PET-OMat-S (machine-learned potential) predicts that Pb4SSe3 (P4/mmm) has a lowest optical phonon at the zone centre (negative if imaginary) of -42.21 cm⁻¹. PBEsol gives In1 N4 Sc3 (Cmmm) (biaxially strained by +2.4% in the (001) plane, cell otherwise fixed) a lowest optical phonon at the zone centre (negative if imaginary) of 122.6 cm⁻¹. PBE predicts that Ca2SnO4 (Pbam) (-1.5% uniaxial strain along [001]) has a lowest optical phonon at the zone centre (negative if imaginary) of 99.97 cm⁻¹. MACE-MPA-0 (machine-learned potential) gives Al1 Lu2 Mg1 (Fm-3m) a lowest optical phonon at the zone centre (negative if imaginary) of 75.91 cm⁻¹. PBEsol gives C6 Yb1 (P6_3/mmc) (-0.75% isotropic strain within the (0001) plane) a lowest optical phonon at the zone centre (negative if imaginary) of 59.44 cm⁻¹. PET-OMat-S (machine-learned potential) gives Cd1 Pb1 S2 (P3m1) a lowest optical phonon at the zone centre (negative if imaginary) of 24.51 cm⁻¹. LDA gives rutile SnO2 (P4_2/mnm) (shear strain of +2.4% between the [001] and [100] directions) a lowest optical phonon at the zone centre (negative if imaginary) of 99.23 cm⁻¹. PBEsol predicts that Ba1 Te2 (I4/mcm) has a lowest optical phonon at the zone centre (negative if imaginary) of -32.90 cm⁻¹. MACE-MPA-0 (machine-learned potential) gives Ge3C (P-4m2) (remark: doubtful: it relaxed to a cell whose proportions differ from the given one's by over 8%) a lowest optical phonon at the zone centre (negative if imaginary) of 105.9 cm⁻¹. PBEsol gives Ga2AlN3 (Imm2) (+2% uniaxial strain along [010], other dimensions held) a lowest optical phonon at the zone centre (negative if imaginary) of 174.6 cm⁻¹, a mean electronic relative permittivity of 5.527 and a long-wavelength refractive index (mean over directions) of 2.351. PBE+D3 predicts that O1 Zn1 (+1.5% uniaxial strain parallel to [11-20]) has a lowest optical phonon at the zone centre (negative if imaginary) of 111.8 cm⁻¹. PBEsol predicts that ScInN2 (P3m1) has a lowest optical phonon at the zone centre (negative if imaginary) of 121.8 cm⁻¹, a mean electronic relative permittivity of 6.930 and a long-wavelength refractive index (mean over directions) of 2.632. MACE-MPA-0 (machine-learned potential) predicts that Hf2 O8 Sn1 Zr1 (R3m) has a lowest optical phonon at the zone centre (negative if imaginary) of 83.35 cm⁻¹. PBE gives Al1 Lu1 O3 (P3m1) a lowest optical phonon at the zone centre (negative if imaginary) of 116.5 cm⁻¹ and a mean electronic relative permittivity of 3.731. r2SCAN predicts that B2 N1 P1 (R3m) (+2% isotropic strain within the (0001) plane) has a lowest optical phonon at the zone centre (negative if imaginary) of 304.7 cm⁻¹. MACE-MPA-0 (machine-learned potential) gives Ag7 Li1 (Fm-3m) a lowest optical phonon at the zone centre (negative if imaginary) of 56.22 cm⁻¹. PET-OMAD-S (machine-learned potential) gives Al3 Ga3 N5 Sb1 (Cm) a lowest optical phonon at the zone centre (negative if imaginary) of 75.32 cm⁻¹. SevenNet-l3i5+D3(BJ) (machine-learned potential) gives MgSn7O8 (R3m) a lowest optical phonon at the zone centre (negative if imaginary) of -27.74 cm⁻¹. LDA gives cubic MgO2 (+1% isotropic strain within the (110) plane) a lowest optical phonon at the zone centre (negative if imaginary) of 218.7 cm⁻¹, a mean electronic relative permittivity of 3.012 and a long-wavelength refractive index (mean over directions) of 1.736. PBEsol predicts that HfIn3N4 (Pm-3m) has a lowest optical phonon at the zone centre (negative if imaginary) of 101.3 cm⁻¹. SevenNet-l3i5 (machine-learned potential) predicts that Ge1 Hf1 O8 Si2 (P2) has a lowest optical phonon at the zone centre (negative if imaginary) of 124.5 cm⁻¹. GFN1-xTB (tight binding) predicts that Al1 Ga3 In1 P5 (R3m) has a lowest optical phonon at the zone centre (negative if imaginary) of 41.46 cm⁻¹. PET-MAD-S 1.6 (machine-learned potential) gives La1 Si2 Zn3 (P6/mmm) a lowest optical phonon at the zone centre (negative if imaginary) of 67.40 cm⁻¹. SevenNet-l3i5 (machine-learned potential) gives Cl5 In1 Li2 (I4/m) a lowest optical phonon at the zone centre (negative if imaginary) of -88.50 cm⁻¹.